r2SCAN predicts that BaMg7O8 (P-6m2) has a CBM effective mass of 0.31 m_0.
r2SCAN predicts that Na3Li2InO4 (C2) has a CBM effective mass of 0.42 m_0.
r2SCAN predicts that PbCd4Te4Se (Imm2) has a CBM effective mass of 0.36 m_0.
r2SCAN gives PbMnF6 (R-3) a CBM effective mass of 1.63 m_0.
PBEsol gives BaSrBiBr (R-3m) a CBM effective mass of 0.20 m_0.
rev-vdW-DF2 predicts that Be2Cd3Se5 (R3m) has a CBM effective mass of 0.10 m_0.
r²SCAN+D3(BJ)-ATM predicts that InGaScAsS3 (Cm) (remark: doubtful) has a CBM effective mass of 0.41 m_0.
r2SCAN predicts that RbSbCl3F (P1) has a CBM effective mass of 1.28 m_0.
rSCAN gives ScCuSSe (P3m1) a CBM effective mass of 0.93 m_0.
AK13 gives Ca3HgZn2Te6 (P3m1) a CBM effective mass of 0.25 m_0.
PBEsol gives ordered In0.25Al0.75As0.25Sb0.75 (R3m) a CBM effective mass of 0.05 m_0.
SG4 predicts that SrPbHf2O6 (Imm2) has a CBM effective mass of 0.46 m_0.
PBEsol gives Zn3STe2 (P6_3mc) a CBM effective mass of 0.11 m_0.
r2SCAN predicts that CaHfIrAl (F-43m) has a CBM effective mass of 0.84 m_0.
PBEsol predicts that CuAl3As2S2 (P-4m2) has a CBM effective mass of 0.19 m_0.
rev-vdW-DF2 gives Cu3Y3SeS5 (P31m) (remark: doubtful) a CBM effective mass of 0.16 m_0.
WC predicts that ordered Ga0.5Al0.5BN2 (Cm) has a CBM effective mass of 0.72 m_0.
r2SCAN predicts that NaK2OCl (P4/mbm) (remark: doubtful) has a CBM effective mass of 0.43 m_0.
HISS gives ordered Cd0.25Hg0.75Te0.75Se0.25 (Cm) a CBM effective mass of 0.04 m_0.
optPBE-vdW predicts that Si2Sb2Te5Se (P1) has a CBM effective mass of 0.13 m_0.
PBEsol predicts that K2ScO6Cl (Fm-3m) has a CBM effective mass of 0.68 m_0.
PBEsol predicts that Cu2ScAlCl8 (C2) (remark: doubtful: it relaxed to a cell whose proportions differ from the given one's by over 8%) has a CBM effective mass of 5.15 m_0.
PBEsol gives ordered Hg0.375Zn0.625S0.875Se0.125 (P3m1) a CBM effective mass of 0.07 m_0.
TASK gives Be4SeTe3 (P-4m2) a CBM effective mass of 0.36 m_0.
WC predicts that Ca2MgSe3 (P-3m1) has a CBM effective mass of 0.41 m_0.
r²SCAN+D3(BJ) gives HfZrTiTeO5 (P1) a CBM effective mass of 2.65 m_0.
HISS gives NaRhS2 (R-3m) (remark: doubtful) a CBM effective mass of 0.40 m_0.
PBEsol gives Sc3In2GaN6 (P-3m1) a CBM effective mass of 0.63 m_0.
r²SCAN+D3(BJ) predicts that SrCaLi2HfSe5 (Cm) has a CBM effective mass of 0.42 m_0.
vdW-DF3-opt2 predicts that NaZnCdGaO4 (I-4) has a CBM effective mass of 0.20 m_0.
PBEsol gives CaMg2As2O8 (P-3) a CBM effective mass of 0.47 m_0.
PBEsol predicts that RbK2NaBr4 (P2/m) has a CBM effective mass of 0.36 m_0.